Computed values

Formula  Space group  Theory  Remark  Result
FeO$_{6}$RuSc$_{2}$  P4/mmm  MACE-MPA-0 (machine-learned potential)  -  lowest optical phonon at the zone centre (negative if imaginary) -366.7 cm⁻¹
CoNi$_{3}$Pd$_{3}$  R3m  EAM (force field)  without LO-TO splitting  top optical phonon 286 cm⁻¹
GaIn$_{4}$P$_{6}$Sc  Pmm2  PBEsol  -  volume 24.5 Å³ per atom
TbNiC2  Amm2  MS-B86bl  doubtful: it includes the strain energy of another functional's geometry  energy of formation -0.32 eV per atom
Cd3Hg2Se4Te  R3m  Stillinger-Weber (force field)  -  bulk modulus 50 GPa
CoNi4Ag3  P4mm  EAM (force field)  -  shear modulus (Hill average) 39.30 GPa; Young's modulus (Hill average) 106.4 GPa; Poisson's ratio (Hill average) 0.353; longitudinal speed of sound in a polycrystal 4.295 km/s; transverse speed of sound in a polycrystal 2.046 km/s; elastic Debye temperature 286.7 K
HgBiP  R3m  SevenNet-0 (machine-learned potential)  doubtful: it relaxed to a cell whose proportions differ from the given one's by over 8%  elastic constant C44 1.28 GPa; Poisson's ratio (Hill average) 0.420; longitudinal speed of sound in a polycrystal 1.881 km/s; transverse speed of sound in a polycrystal 0.699 km/s; elastic Debye temperature 76.57 K
C$_{4}$MoZr$_{3}$  I4/mmm  r²SCAN  -  volume 12.3 Å³ per atom